| Compound | Space group | Case | Functional | Remark | Result |
|---|---|---|---|---|---|
| interstitially incorporated In in amorphous La2Si2O7 | - | charge state q = +3, electron chemical potential at midgap, average over the cells' most stable sites | HSE06 on r²SCAN geometries | not checked against measurements; a learned potential made the glass | E_sol (ref. free In atom) -1.36 eV |
| orthorhombic Mo2C | Pbcn | fluorine trapped by the carbon vacancy, F coordinated by 4 Mo and 2 C, vacancy formation energy included, F referenced to F2 gas and removed C to elemental C | RPBE on rescaled r²SCAN geometries | not checked against measurements | energy of solution ΔE_sol (ZPE not included) 1.36 eV; heat of solution with the ZPE correction calculated in r2SCAN 1.41 eV |
| hexagonal HfB2 | P6/mmm | point defect Ir_Hf, rich limits from the elemental reference phases or the onset of spontaneous vacancy formation, neglecting secondary compound phases | PBEsol on r²SCAN geometries | not checked against measurements; may not be converged with the cell's size | solution energy of Ir under Hf-rich conditions, relative to bulk Ir 5.63 eV; solution energy of Ir under B-rich conditions, relative to bulk Ir 2.39 eV |
| an extra Hf atom in amorphous Ta50Si20N30 | - | relaxed from the largest voids, mean over sites | DFT-r2SCAN | not checked against measurements; a learned potential made the glass; an estimate, as the glass settled further at some sites | incorporation energy with respect to bulk Hf -0.49 eV |
| an extra Ru atom in amorphous TiSi2O6 | - | charge -1, Fermi level at mid-gap, mean over cells' lowest sites | r²SCAN+rVV10 on r²SCAN geometries | not checked against measurements; a learned potential made the glass | incorporation energy with respect to bulk Ru 5.20 eV; E_sol (ref. free Ru atom) -1.47 eV |
| Ta2N | P-31m | Cd on Ta's site | DFT-r2SCAN | not checked against measurements | dissolution energy of Cd with elemental bulk Cd and Ta as reference states 3.30 eV |
| cubic Mo3Al | Pm-3n | point defect Ag_Al, rich limits from the elemental reference phases or the onset of spontaneous vacancy formation, neglecting secondary compound phases | PBEsol on r²SCAN geometries | not checked against measurements | solution energy of Ag under Mo-rich conditions, relative to bulk Ag 1.37 eV; solution energy of Ag under Al-rich conditions, relative to bulk Ag 2.32 eV |
| orthorhombic NiSi | Pnma | iodine trapped by the silicon vacancy, I with 6 Ni and 3 Si neighbors, incl. vacancy formation, μ_I from HI with H2 released, μ_Si from pure Si | PBEsol on rescaled r²SCAN geometries | not checked against measurements | energy of solution ΔE_sol (ZPE not included) 3.85 eV; heat of solution with the ZPE correction calculated in r2SCAN 3.88 eV |
| cubic PtAl2 | Fm-3m | point defect Ca_Pt, rich limits from the elemental reference phases or the onset of spontaneous vacancy formation, neglecting secondary compound phases | PBEsol on r²SCAN geometries | not checked against measurements | solution energy of Ca under Pt-rich conditions, relative to bulk Ca 3.55 eV; solution energy of Ca under Al-rich conditions, relative to bulk Ca 0.95 eV |
| hexagonal Ta5N6 | P63/mcm | point defect Ga_Ta, most stable of the symmetry-inequivalent sites | DFT-r2SCAN | not checked against measurements; the ideal crystal is unstable in this method | dissolution energy of Ga with elemental bulk Ga and Ta as reference states 1.84 eV |
| cubic Ni3Si | Pm-3m | point defect Sn_Ni | optB86b-vdW on r²SCAN geometries | not checked against measurements | dissolution energy of Sn with elemental bulk Sn and Ni as reference states 1.85 eV |
| single Ni impurity atom in fluorosilicate glass (FSG) (SiOF) with 7% F | - | charge state q = -1, electron chemical potential at midgap, average over the cells' most stable sites | DFT-r2SCAN | not checked against measurements; the glass is a bond-switching model | incorporation energy with respect to bulk Ni 4.77 eV; E_sol (ref. free Ni atom) 0.18 eV |